Computed values

At the GGA-PBEsol level, Lu4SSe5 in P-1, No. 2 (on the lattice of Y4Se5S) shows a lowest q = 0 optical phonon frequency ν_opt (minus sign if imaginary) of 56.12 cm^-1, an ε∞ (isotropic average) of 7.585 and a n_avg (long-wavelength limit, mean over directions) of 2.754.